Ti<sub>6</sub>Hf<sub>2</sub>NbIn<sub>3</sub> intermetallic [Cmmm] | MACE-MPA-0 (machine-learned potential) | maximum zone-centre phonon frequency ω<sub>max</sub> of the modelled cell 200.8 cm^-1
RuCuAl2 [Fm-3m] | HSE06 | volume per atom 13.1 A^3/atom